Simulation summary

* diindium tritelluride(10-11) (R-3c), t_film = 12.2 Å: rMS-RPBEl ionization potential 5.03 eV
* RbSrSb(100) (P4/nmm), t_film = 11.2 Å: HSE ionization potential 3.29 eV